DFT results

Within vdW-DF-cx, ScLuO3 [I4/mcm] is found to have a V/N of 13 Å³/atom.

Within PET-MAD-S 1.6 (machine-learned potential), In2Ag3Sn2 [C2/m, No. 12] (+2.25% shear strain between [100] and [010]) (remark: doubtful) is found to have a ΔE vs. the undeformed cell of 0.319 meV atom⁻¹ and a shearing stress of 0.204 GPa.

MgCuNiF6 [P-31c, No. 163] was studied in PBE+U, where its E_form equals -2.6 eV per atom.

Within PW91, ordered Ta0.25Nb0.75N [P-6m2, No. 187] is found to have a DOS near E_F (about ±0.2 eV) of 0.092 states/eV per atom.